Simulation summary

Ti2NbN3 (Immm), (001) surface, 9.2 Å film | MACE-MPA-0 (machine-learned potential) | surface energy 2.28 J/m²
α-LiAlO2 (R-3m), (11-20) surface, 8.5 Å film | revPBE (remark: doubtful: it includes the strain energy of another functional's geometry) | surface energy 2.06 J/m²
monoclinic NaOH(010) surface, 5.1 Å film | r2SCAN | surface energy 0.57 J/m²
δ-AuSn (P63/mmc), (10-10) surface, 15.0 Å film | PET-MAD-S 1.6 (machine-learned potential) | surface energy 0.69 J/m²